Computed values

crystal, space group, case, theory, remark, isotropic ⁶⁷Zn hyperfine coupling a [MHz], axial ⁶⁷Zn hyperfine coupling b (A∥ = a + 2b) [MHz]
InGaZnO4, "P2/m, #10", "F at an interstitial site, Ga and Zn ordered in rows, charge 0, spin 1/2, about Cs symmetry, nucleus: Zn with 4 O at 1.96 to 1.99 Å, 3.53 Å from the atom with the most spin, mean of 2 alike", r2SCAN on HSE06 geometries, the isotropic part lacks core polarization, -9.95, 1.08
wurtzite ZnO, "P63mc, #186", "Zn vacancy next to a substitutional Al impurity at the Zn site, charge 0, spin 1/2, about C1 symmetry, nucleus: Zn with 4 O at 1.93 to 2.00 Å, 2.0 Å from the atom with the most spin", DD-PBE0 on HSE06 geometries, the isotropic part lacks core polarization, -17.9, -1.70
Si-I, -, "C at an interstitial site next to a substitutional Zn impurity, charge -1, spin 1/2, about C2v symmetry, nucleus: Zn with 1 C at 1.94 Å and 2 Si at 2.29 Å, part of the defect, 1.94 Å from the atom with the most spin", PBEsol on HSE06 geometries, "a lower, rearranged state exists; the isotropic part lacks core polarization", -13.1, -2.43